Calculated properties

crystal, space group, functional, E_f [eV per atom]
Rb2ZnGeO4, "Cmc21, #36", r2SCAN, -1.84
NaAuTe, P63/mmc, r2SCAN+rVV10, -0.57
intermetallic Mg3Sn, "P63/mmc, #194", r2SCAN, -0.11
Zr2HIBr5, "Amm2, #38", optB86b-vdW, -1.16
RbB2F7, P-1, r2SCAN+rVV10, -3.18
Cd3TeO6, R-3, r2SCAN, -1.31
yttrium bismuth selenide YBiSe, "P4/nmm, #129", r2SCAN+rVV10, -1.42
rhenium silicide ReSi7, "P-43m, #215", r2SCAN, 0.37
sodium calcium antimonide NaCaSb, "Pnma, #62", HSE06+D3, -0.96
Bi2GeI2, R-3m, optB86b-vdW, -0.15
AuSiP, "R3m, #160", HSE06, -0.23
Li2AuPS4, "P1, #1", r2SCAN, -0.72
rubidium sodium niobium oxide RbNa2Nb3O9, "P3c1, #158", r2SCAN+rVV10, -2.75
Lu3YB4, R-3m, r2SCAN, -0.52
calcium gallium fluoride CaGaF5, "C2/c, #15", r2SCAN+rVV10, -3.51
lithium copper aluminum phosphide LiCu2AlP2, "P-3m1, #164", r2SCAN, -0.26
Y2TeI, R-3m, r2SCAN+rVV10, -1.11
CsB3H8, "Cmc21, #36", r2SCAN, -0.28
Hf2BN, "R3m, #160", r2SCAN, -1.37
Be2W2BN5, R3m, r2SCAN, -0.92
YRh2Pb, Fm-3m, r2SCAN, -0.60
Bi2ZrMoO8, C2, HSE06, -1.98
K3PdH3, P4/mbm, r2SCAN+rVV10, -0.29
potassium bromide KBr2, "I4/mmm, #139", r2SCAN+rVV10, -1.28